First-principles data

Formula  Symmetry  Case  Theory  Remark  Result
Ga4PN3  #160  -  r²SCAN  -  crystal density 5.479 g/cm³; average nearest-neighbor distance 1.991 Å; a-axis length 3.335 Å; unit cell dimension c 33.22 Å; mean distance between the nitrogen site and the 4 closest atoms 1.999 Å
WZrGe2  #187  -  PET-OMAD-S (machine-learned potential)  doubtful: it relaxed to a cell whose proportions differ from the given one's by over 8%  lowest zone-centre optic mode frequency (negative when imaginary) 142.1 cm⁻¹
CrFeCoGa  #216  with the lattice vectors of CrFeCoSi  OFR2  doubtful  mean density of states in a window of roughly ±0.2 eV centred on E_F 0.339 states/eV per atom; average Fermi velocity 1.871 10⁵ m/s; spin polarisation near the Fermi level 49.29 %; largest local magnetic moment (spin contribution) 2.592 Bohr magnetons
CuAl3Sb2Te2  #115  -  PBEsol  -  second-order elastic constant C13 43.52 GPa; second-order elastic constant C33 79.36 GPa; second-order elastic constant C44 34.85 GPa; Poisson's ratio ν_H in the Hill approximation 0.292; v_L (polycrystal) 4.378 km/s; transverse sound velocity v_t of the polycrystalline aggregate 2.374 km/s